Relaxed structures from a DFT study of the reaction SiCl4 → SiCl3* + Cl* (dissociative adsorption) on bare Rh(111)

They can include metastable forms and reference structures, such as a clean host or a free molecule. Learned potentials proposed many of the starting structures, and made any amorphous part.

A slab (Cl4Rh64Si, net moment 0.5 μB), relaxed in r2SCAN+rVV10 with the first 32 atoms held:
69
Lattice="10.7142 0 0 -5.3571 9.2788 0 0 0 25" pbc="T T F"
Rh 0 1.546 6
Rh 2.679 1.546 6
Rh 5.357 1.546 6
Rh 8.036 1.546 6
Rh -1.339 3.866 6
Rh 1.339 3.866 6
Rh 4.018 3.866 6
Rh 6.696 3.866 6
Rh -2.679 6.186 6
Rh 0 6.186 6
Rh 2.679 6.186 6
Rh 5.357 6.186 6
Rh -4.018 8.506 6
Rh -1.339 8.506 6
Rh 1.339 8.506 6
Rh 4.018 8.506 6
Rh 1.339 0.773 8.187
Rh 4.018 0.773 8.187
Rh 6.696 0.773 8.187
Rh 9.375 0.773 8.187
Rh 0 3.093 8.187
Rh 2.679 3.093 8.187
Rh 5.357 3.093 8.187
Rh 8.036 3.093 8.187
Rh -1.339 5.413 8.187
Rh 1.339 5.413 8.187
Rh 4.018 5.413 8.187
Rh 6.696 5.413 8.187
Rh -2.679 7.732 8.187
Rh 0 7.732 8.187
Rh 2.679 7.732 8.187
Rh 5.357 7.732 8.187
Rh 2.681 0 10.336
Rh 10.712 -0.001 10.336
Rh 1.34 2.319 10.335
Rh 4.02 2.319 10.342
Rh 9.373 2.318 10.341
Rh 0 4.64 10.335
Rh 2.679 4.639 10.335
Rh 5.358 4.638 10.336
Rh 8.034 4.638 10.336
Rh -4.018 6.959 10.338
Rh -1.338 6.961 10.336
Rh 1.34 6.961 10.341
Rh 4.017 6.961 10.336
Rh 5.362 0.002 10.358
Rh 8.031 0.003 10.357
Rh 6.697 2.314 10.358
Rh 0.012 1.546 12.491
Rh 2.666 1.546 12.491
Rh 5.343 1.555 12.534
Rh 8.051 1.555 12.534
Rh -1.334 3.877 12.491
Rh 1.339 3.866 12.499
Rh 4.012 3.877 12.492
Rh 6.696 3.884 12.493
Rh -2.68 6.186 12.499
Rh -0.006 6.176 12.492
Rh 2.685 6.175 12.491
Rh 5.358 6.187 12.498
Rh -4.018 8.504 12.498
Rh -1.355 8.496 12.493
Rh 1.339 8.488 12.533
Rh 4.033 8.497 12.493
Cl 5.031 1.724 15.326
Cl 8.346 1.735 15.339
Cl 1.338 8.137 15.332
Si 6.689 0.772 16.014
Cl 6.681 0.773 18.032

A slab (Cl4Rh64Si, net moment 0.6 μB), relaxed in r2SCAN+rVV10 with the first 32 atoms held:
69
Lattice="10.7142 0 0 -5.3571 9.2788 0 0 0 25" pbc="T T F"
Rh 0 1.546 6
Rh 2.679 1.546 6
Rh 5.357 1.546 6
Rh 8.036 1.546 6
Rh -1.339 3.866 6
Rh 1.339 3.866 6
Rh 4.018 3.866 6
Rh 6.696 3.866 6
Rh -2.679 6.186 6
Rh 0 6.186 6
Rh 2.679 6.186 6
Rh 5.357 6.186 6
Rh -4.018 8.506 6
Rh -1.339 8.506 6
Rh 1.339 8.506 6
Rh 4.018 8.506 6
Rh 1.339 0.773 8.187
Rh 4.018 0.773 8.187
Rh 6.696 0.773 8.187
Rh 9.375 0.773 8.187
Rh 0 3.093 8.187
Rh 2.679 3.093 8.187
Rh 5.357 3.093 8.187
Rh 8.036 3.093 8.187
Rh -1.339 5.413 8.187
Rh 1.339 5.413 8.187
Rh 4.018 5.413 8.187
Rh 6.696 5.413 8.187
Rh -2.679 7.732 8.187
Rh 0 7.732 8.187
Rh 2.679 7.732 8.187
Rh 5.357 7.732 8.187
Rh 0.001 0 10.337
Rh 2.68 0.004 10.343
Rh 5.356 0.004 10.344
Rh 8.035 0.001 10.337
Rh -1.339 2.32 10.334
Rh 1.344 2.319 10.343
Rh 6.692 2.319 10.344
Rh 0.002 4.638 10.336
Rh 2.682 4.636 10.344
Rh 5.354 4.636 10.343
Rh 8.034 4.638 10.336
Rh -4.017 6.959 10.334
Rh -1.339 6.961 10.336
Rh 1.338 6.959 10.334
Rh 4.018 6.958 10.337
Rh 4.018 2.32 10.373
Rh -0.012 1.545 12.493
Rh 2.661 1.537 12.531
Rh 5.374 1.536 12.54
Rh 8.049 1.545 12.491
Rh -1.34 3.868 12.497
Rh 1.325 3.874 12.49
Rh 4.017 3.886 12.537
Rh 6.711 3.874 12.489
Rh -2.677 6.185 12.497
Rh -0.002 6.185 12.498
Rh 2.673 6.198 12.492
Rh 5.362 6.198 12.492
Rh -4.025 8.495 12.493
Rh -1.34 8.489 12.49
Rh 1.347 8.495 12.491
Rh 4.018 8.506 12.501
Cl 2.364 1.364 15.343
Cl 5.679 1.366 15.302
Cl 4.019 4.237 15.317
Si 4.027 2.324 16.003
Cl 4.058 2.329 18.019

A slab (Cl4Rh64Si, net moment 0.5 μB), relaxed in r2SCAN+rVV10 with the first 32 atoms held:
69
Lattice="10.7142 0 0 -5.3571 9.2788 0 0 0 25" pbc="T T F"
Rh 0 1.546 6
Rh 2.679 1.546 6
Rh 5.357 1.546 6
Rh 8.036 1.546 6
Rh -1.339 3.866 6
Rh 1.339 3.866 6
Rh 4.018 3.866 6
Rh 6.696 3.866 6
Rh -2.679 6.186 6
Rh 0 6.186 6
Rh 2.679 6.186 6
Rh 5.357 6.186 6
Rh -4.018 8.506 6
Rh -1.339 8.506 6
Rh 1.339 8.506 6
Rh 4.018 8.506 6
Rh 1.339 0.773 8.187
Rh 4.018 0.773 8.187
Rh 6.696 0.773 8.187
Rh 9.375 0.773 8.187
Rh 0 3.093 8.187
Rh 2.679 3.093 8.187
Rh 5.357 3.093 8.187
Rh 8.036 3.093 8.187
Rh -1.339 5.413 8.187
Rh 1.339 5.413 8.187
Rh 4.018 5.413 8.187
Rh 6.696 5.413 8.187
Rh -2.679 7.732 8.187
Rh 0 7.732 8.187
Rh 2.679 7.732 8.187
Rh 5.357 7.732 8.187
Rh 0.001 0.001 10.335
Rh 2.682 0 10.343
Rh 8.032 0 10.341
Rh 1.341 2.319 10.337
Rh 4.021 2.317 10.346
Rh 6.694 2.317 10.345
Rh 9.374 2.319 10.337
Rh -2.678 4.639 10.335
Rh 0 4.641 10.337
Rh 2.678 4.639 10.335
Rh 5.357 4.638 10.337
Rh -4.017 6.96 10.338
Rh -1.338 6.963 10.343
Rh 1.338 6.962 10.341
Rh 4.017 6.96 10.338
Rh 5.356 0.002 10.369
Rh 0 1.547 12.499
Rh 2.664 1.554 12.49
Rh 5.358 1.562 12.544
Rh 8.05 1.551 12.491
Rh -1.337 3.865 12.497
Rh 1.338 3.866 12.499
Rh 4.012 3.879 12.492
Rh 6.703 3.878 12.491
Rh -2.685 6.177 12.492
Rh 0.001 6.172 12.492
Rh 2.684 6.179 12.493
Rh 5.357 6.186 12.501
Rh -4.031 8.504 12.493
Rh -1.355 8.494 12.533
Rh 1.354 8.495 12.52
Rh 4.027 8.504 12.494
Cl 5.374 1.896 15.269
Cl -1.668 8.321 15.352
Cl 1.647 8.294 15.477
Si 5.335 0.012 16.045
Cl 5.253 0.128 18.058

A slab (Cl4Rh64Si, net moment 0.6 μB), relaxed in r2SCAN+rVV10 with the first 32 atoms held:
69
Lattice="10.7142 0 0 -5.3571 9.2788 0 0 0 25" pbc="T T F"
Rh 0 1.546 6
Rh 2.679 1.546 6
Rh 5.357 1.546 6
Rh 8.036 1.546 6
Rh -1.339 3.866 6
Rh 1.339 3.866 6
Rh 4.018 3.866 6
Rh 6.696 3.866 6
Rh -2.679 6.186 6
Rh 0 6.186 6
Rh 2.679 6.186 6
Rh 5.357 6.186 6
Rh -4.018 8.506 6
Rh -1.339 8.506 6
Rh 1.339 8.506 6
Rh 4.018 8.506 6
Rh 1.339 0.773 8.187
Rh 4.018 0.773 8.187
Rh 6.696 0.773 8.187
Rh 9.375 0.773 8.187
Rh 0 3.093 8.187
Rh 2.679 3.093 8.187
Rh 5.357 3.093 8.187
Rh 8.036 3.093 8.187
Rh -1.339 5.413 8.187
Rh 1.339 5.413 8.187
Rh 4.018 5.413 8.187
Rh 6.696 5.413 8.187
Rh -2.679 7.732 8.187
Rh 0 7.732 8.187
Rh 2.679 7.732 8.187
Rh 5.357 7.732 8.187
Rh -0.001 0 10.338
Rh 2.679 0 10.337
Rh 5.358 0.004 10.343
Rh 8.034 0.004 10.343
Rh 1.339 2.321 10.334
Rh 4.022 2.319 10.343
Rh 9.371 2.319 10.344
Rh -0.001 4.639 10.336
Rh 2.68 4.639 10.336
Rh 5.36 4.636 10.343
Rh 8.033 4.636 10.343
Rh -4.018 6.958 10.338
Rh -1.338 6.959 10.335
Rh 1.34 6.961 10.337
Rh 4.017 6.959 10.335
Rh 6.696 2.319 10.371
Rh 0.014 1.545 12.492
Rh 2.666 1.545 12.492
Rh 5.34 1.538 12.536
Rh 8.053 1.536 12.535
Rh -1.325 3.875 12.491
Rh 1.34 3.868 12.498
Rh 4.004 3.875 12.491
Rh 6.697 3.885 12.533
Rh -2.673 6.197 12.493
Rh 0.001 6.185 12.498
Rh 2.677 6.186 12.498
Rh 5.352 6.197 12.493
Rh -4.018 8.505 12.502
Rh -1.347 8.495 12.492
Rh 1.339 8.489 12.491
Rh 4.026 8.495 12.493
Cl 5.041 1.362 15.334
Cl 8.356 1.366 15.319
Cl 6.698 4.234 15.336
Si 6.7 2.319 16.013
Cl 6.708 2.309 18.03

A slab (Cl4Rh64Si, net moment 1.5 μB), relaxed in r2SCAN+rVV10 with the first 32 atoms held:
69
Lattice="10.7142 0 0 -5.3571 9.2788 0 0 0 25" pbc="T T F"
Rh 0 1.546 6
Rh 2.679 1.546 6
Rh 5.357 1.546 6
Rh 8.036 1.546 6
Rh -1.339 3.866 6
Rh 1.339 3.866 6
Rh 4.018 3.866 6
Rh 6.696 3.866 6
Rh -2.679 6.186 6
Rh 0 6.186 6
Rh 2.679 6.186 6
Rh 5.357 6.186 6
Rh -4.018 8.506 6
Rh -1.339 8.506 6
Rh 1.339 8.506 6
Rh 4.018 8.506 6
Rh 1.339 0.773 8.187
Rh 4.018 0.773 8.187
Rh 6.696 0.773 8.187
Rh 9.375 0.773 8.187
Rh 0 3.093 8.187
Rh 2.679 3.093 8.187
Rh 5.357 3.093 8.187
Rh 8.036 3.093 8.187
Rh -1.339 5.413 8.187
Rh 1.339 5.413 8.187
Rh 4.018 5.413 8.187
Rh 6.696 5.413 8.187
Rh -2.679 7.732 8.187
Rh 0 7.732 8.187
Rh 2.679 7.732 8.187
Rh 5.357 7.732 8.187
Rh 2.685 -0.001 10.329
Rh 1.346 2.315 10.337
Rh 9.372 2.318 10.334
Rh -2.68 4.642 10.34
Rh -0.001 4.647 10.337
Rh 2.681 4.64 10.329
Rh 5.358 4.64 10.331
Rh -1.336 6.965 10.33
Rh 4.018 6.959 10.331
Rh -5.355 9.276 10.34
Rh 5.364 0.004 10.365
Rh 4.023 2.33 10.37
Rh 6.689 2.313 10.354
Rh 1.351 6.958 10.37
Rh 6.685 6.953 10.364
Rh 2.669 9.276 10.354
Rh 0.002 1.549 12.496
Rh 2.65 1.542 12.487
Rh 8.059 1.56 12.49
Rh 1.308 3.848 12.488
Rh 4.006 3.846 12.503
Rh -1.336 3.866 12.496
Rh 6.735 3.866 12.486
Rh -2.667 6.189 12.496
Rh -0.018 6.163 12.486
Rh 2.656 6.185 12.504
Rh 5.401 6.211 12.526
Rh -4.009 8.513 12.496
Rh 4.037 8.539 12.486
Rh 5.363 1.584 12.573
Rh -1.349 8.5 12.566
Rh 1.375 8.491 12.574
Cl 4.021 5.416 14.371
Si -0.672 8.892 14.642
Cl 5.058 1.689 15.07
Cl 1.314 8.176 15.069
Cl -1.751 8.27 16.275

A slab (Cl4Rh64Si, net moment 1.6 μB), relaxed in r2SCAN+rVV10 with the first 32 atoms held:
69
Lattice="10.7142 0 0 -5.3571 9.2788 0 0 0 25" pbc="T T F"
Rh 0 1.546 6
Rh 2.679 1.546 6
Rh 5.357 1.546 6
Rh 8.036 1.546 6
Rh -1.339 3.866 6
Rh 1.339 3.866 6
Rh 4.018 3.866 6
Rh 6.696 3.866 6
Rh -2.679 6.186 6
Rh 0 6.186 6
Rh 2.679 6.186 6
Rh 5.357 6.186 6
Rh -4.018 8.506 6
Rh -1.339 8.506 6
Rh 1.339 8.506 6
Rh 4.018 8.506 6
Rh 1.339 0.773 8.187
Rh 4.018 0.773 8.187
Rh 6.696 0.773 8.187
Rh 9.375 0.773 8.187
Rh 0 3.093 8.187
Rh 2.679 3.093 8.187
Rh 5.357 3.093 8.187
Rh 8.036 3.093 8.187
Rh -1.339 5.413 8.187
Rh 1.339 5.413 8.187
Rh 4.018 5.413 8.187
Rh 6.696 5.413 8.187
Rh -2.679 7.732 8.187
Rh 0 7.732 8.187
Rh 2.679 7.732 8.187
Rh 5.357 7.732 8.187
Rh 1.342 2.32 10.335
Rh 6.693 2.314 10.341
Rh 9.368 2.314 10.336
Rh 0.002 4.647 10.336
Rh 2.68 4.644 10.337
Rh 5.354 4.639 10.331
Rh 8.032 4.639 10.332
Rh -1.335 6.968 10.336
Rh 4.013 6.959 10.334
Rh -2.667 9.277 10.349
Rh 2.675 9.277 10.334
Rh 5.351 9.275 10.34
Rh 5.351 0.005 10.365
Rh 4.026 2.329 10.384
Rh 1.353 6.956 10.362
Rh 6.68 6.952 10.36
Rh -0.003 1.55 12.496
Rh 2.646 1.55 12.49
Rh 8.059 1.553 12.486
Rh 4.004 3.844 12.516
Rh -1.337 3.865 12.492
Rh 1.306 3.85 12.491
Rh 6.734 3.869 12.479
Rh -2.677 6.17 12.481
Rh -0.004 6.165 12.485
Rh 2.645 6.205 12.523
Rh 5.39 6.211 12.525
Rh -4.03 8.518 12.488
Rh 4.017 8.536 12.496
Rh 5.355 1.584 12.573
Rh -1.38 8.485 12.568
Rh 1.34 8.51 12.567
Cl 4.02 5.414 14.375
Si 0.664 8.917 14.643
Cl 5.631 1.714 15.069
Cl -1.313 8.183 15.071
Cl 1.753 8.311 16.276

A slab (Cl4Rh64Si, net moment 1.7 μB), relaxed in r2SCAN+rVV10 with the first 32 atoms held:
69
Lattice="10.7142 0 0 -5.3571 9.2788 0 0 0 25" pbc="T T F"
Rh 0 1.546 6
Rh 2.679 1.546 6
Rh 5.357 1.546 6
Rh 8.036 1.546 6
Rh -1.339 3.866 6
Rh 1.339 3.866 6
Rh 4.018 3.866 6
Rh 6.696 3.866 6
Rh -2.679 6.186 6
Rh 0 6.186 6
Rh 2.679 6.186 6
Rh 5.357 6.186 6
Rh -4.018 8.506 6
Rh -1.339 8.506 6
Rh 1.339 8.506 6
Rh 4.018 8.506 6
Rh 1.339 0.773 8.187
Rh 4.018 0.773 8.187
Rh 6.696 0.773 8.187
Rh 9.375 0.773 8.187
Rh 0 3.093 8.187
Rh 2.679 3.093 8.187
Rh 5.357 3.093 8.187
Rh 8.036 3.093 8.187
Rh -1.339 5.413 8.187
Rh 1.339 5.413 8.187
Rh 4.018 5.413 8.187
Rh 6.696 5.413 8.187
Rh -2.679 7.732 8.187
Rh 0 7.732 8.187
Rh 2.679 7.732 8.187
Rh 5.357 7.732 8.187
Rh 2.679 0.006 10.338
Rh 5.359 0.008 10.337
Rh 1.344 2.327 10.331
Rh 6.692 2.325 10.334
Rh 0.006 4.639 10.33
Rh 2.682 4.646 10.343
Rh 5.356 4.643 10.348
Rh 8.028 4.637 10.334
Rh -1.34 6.962 10.332
Rh 6.69 6.956 10.342
Rh 2.68 9.276 10.333
Rh 5.352 9.274 10.334
Rh 4.034 2.316 10.365
Rh 9.358 2.311 10.362
Rh 4.018 6.944 10.384
Rh 1.345 6.975 10.371
Rh 2.667 1.547 12.494
Rh 0.011 1.551 12.491
Rh 5.32 1.56 12.524
Rh 8.075 1.57 12.527
Rh 1.319 3.85 12.49
Rh -1.331 3.872 12.491
Rh 6.717 3.883 12.49
Rh -2.658 6.189 12.484
Rh -0.025 6.179 12.482
Rh -4.011 8.522 12.487
Rh -1.369 8.495 12.492
Rh 1.328 8.481 12.513
Rh 4.048 8.52 12.49
Rh 4.008 3.859 12.567
Rh 2.644 6.197 12.568
Rh 5.394 6.207 12.57
Cl 6.698 0.769 14.374
Si 3.985 4.621 14.652
Cl 2.384 6 15.069
Cl 5.622 5.957 15.071
Cl 3.968 3.38 16.288

A slab (Cl4Rh64Si, net moment 1.6 μB), relaxed in r2SCAN+rVV10 with the first 32 atoms held:
69
Lattice="10.7142 0 0 -5.3571 9.2788 0 0 0 25" pbc="T T F"
Rh 0 1.546 6
Rh 2.679 1.546 6
Rh 5.357 1.546 6
Rh 8.036 1.546 6
Rh -1.339 3.866 6
Rh 1.339 3.866 6
Rh 4.018 3.866 6
Rh 6.696 3.866 6
Rh -2.679 6.186 6
Rh 0 6.186 6
Rh 2.679 6.186 6
Rh 5.357 6.186 6
Rh -4.018 8.506 6
Rh -1.339 8.506 6
Rh 1.339 8.506 6
Rh 4.018 8.506 6
Rh 1.339 0.773 8.187
Rh 4.018 0.773 8.187
Rh 6.696 0.773 8.187
Rh 9.375 0.773 8.187
Rh 0 3.093 8.187
Rh 2.679 3.093 8.187
Rh 5.357 3.093 8.187
Rh 8.036 3.093 8.187
Rh -1.339 5.413 8.187
Rh 1.339 5.413 8.187
Rh 4.018 5.413 8.187
Rh 6.696 5.413 8.187
Rh -2.679 7.732 8.187
Rh 0 7.732 8.187
Rh 2.679 7.732 8.187
Rh 5.357 7.732 8.187
Rh 0.001 0.005 10.342
Rh 2.678 0.005 10.334
Rh 5.355 0.001 10.334
Rh 8.036 0.003 10.333
Rh 4.011 2.318 10.333
Rh -2.674 4.636 10.337
Rh -0.003 4.635 10.341
Rh 2.675 4.635 10.338
Rh 5.348 4.634 10.339
Rh 1.335 6.953 10.336
Rh 4.01 6.956 10.338
Rh 6.694 6.96 10.333
Rh -1.325 2.329 10.378
Rh 1.348 2.309 10.375
Rh 6.685 2.309 10.362
Rh -1.335 6.974 10.365
Rh 8.024 1.535 12.489
Rh 2.67 1.556 12.511
Rh 5.395 1.566 12.525
Rh 4.02 3.899 12.493
Rh 6.687 3.876 12.485
Rh -2.701 6.19 12.482
Rh 0.01 6.2 12.491
Rh 2.681 6.186 12.498
Rh 5.352 6.182 12.496
Rh -4.039 8.469 12.482
Rh -1.337 8.465 12.525
Rh 1.368 8.489 12.489
Rh 4.01 8.491 12.487
Rh -0.012 1.509 12.568
Rh -1.375 3.887 12.566
Rh 1.344 3.881 12.564
Cl 4.04 0.765 14.375
Si 0.676 3.487 14.646
Cl 0.245 1.415 15.057
Cl -1.291 4.25 15.072
Cl 1.776 4.058 16.284
